{"formula": "beta-N₄Si₃", "case": "Fe interstitial defect (Feᵢ), total spin moment of 2 μB in the 0 charge state and 3 μB in the -1 charge state, with a metastable structure in the 0 charge state", "xc": "HISS", "remark": "a lower electronic state was found; this method missed its lab check", "ε(0/1−) − Ev [eV]": 3.32, "Ec − ε(0/1−) [eV]": 3.30}
{"formula": "sinoite (N₂OSi₂)", "case": "substitutional S impurity at the N site (S_N)", "xc": "hybrid DFT (HSE06)", "remark": "the host's gap may be too narrow; this method missed its lab check", "ε(1+/1−) − Ev [eV]": 4.61, "Ec − ε(1+/1−) [eV]": 1.98, "ε(1−/3−) − Ev [eV]": 5.57, "Ec − ε(1−/3−) [eV]": 1.03}